Calculated properties

a single Ag adatom at a triangular-microfacet step edge (B step) on the (111) face of Au was studied in transition-state theory on r²SCAN+rVV10 (remark: this method missed its lab check on barriers; the prefactor is assumed, and may be tenfold off), where its rate per path of descending the step by exchange (25 °C) equals 8.9e+06 s⁻¹, its rate per path of descending the step by exchange (100 °C) equals 9.7e+07 s⁻¹, its rate per path of descending the step by exchange (250 °C) equals 1.5e+09 s⁻¹ and its rate per path of descending the step by exchange (400 °C) equals 6.8e+09 s⁻¹.